DFT results

| Compound | Symmetry | Case | Functional | Remark | Result |
|---|---|---|---|---|---|
| monoclinic Sc₄Zn | C2/m | wavelength: 633, thickness: 10 | r2SCAN, from the optical spectrum | - | plasma frequency ωp of the free electrons 1.35 eV |
| FeB-type hafnium monoboride | - | - | DFT-r2SCAN | - | volume 12.9 Å³/atom |
| hexagonal molybdenum(III) bromide (MoBr₃) | P6₃/mcm | temperature: 300 | HSE06+D3 | without scattering by spins | largest principal value of the lattice thermal conductivity tensor at 300 K (HSE06, phonon BTE) 5.81 W/m·K; orientation-averaged phonon thermal conductivity at 300 K excluding phonon-isotope scattering (BTE with the HSE06 hybrid functional) 2.46 W/m·K; κL along a at 300 K (HSE06, BTE) 0.65 W/m·K; lattice thermal conductivity along the b axis at 300 K from the Boltzmann transport equation with HSE06 0.65 W/m·K; HSE06 κph(300 K) along the crystallographic c axis from the Peierls–Boltzmann equation 5.81 W/m·K |
| orthorhombic V₁₂CoGa₃ | Pmmm | - | DFT-r2SCAN | - | volume 13.2 Å³/atom |
| trigonal Tb₂NCl₂ (0001) surface | P-3m1 | - | r2SCAN+D4 | - | γ_surf 0.10 J/m² |
| Ruddlesden–Popper Ba₃Sn₂O₇ | - | - | r2SCAN+rVV10 | - | total magnetic moment per atom 0.00 μB per atom |
| hexagonal YGaO₃ | P6₃cm | - | r2SCAN+rVV10 | - | volume 12.2 Å³/atom |
| orthorhombic AuTe₂I | Pmma | - | r2SCAN+rVV10, from the Fermi surface | - | average plasma frequency 0.96 eV |